Simulation summary

Task: estimate the r2SCAN+U + spin-orbit coupling result for holes in hexagonal SrNiO3 [P63/mmc].
Answer: maximum power factor divided by relaxation time at 300 K 5.5 ×10¹⁰ W/(m K² s), maximum power factor divided by relaxation time at 600 K 14 ×10¹⁰ W/(m K² s) and maximum power factor divided by relaxation time at 900 K 28 ×10¹⁰ W/(m K² s)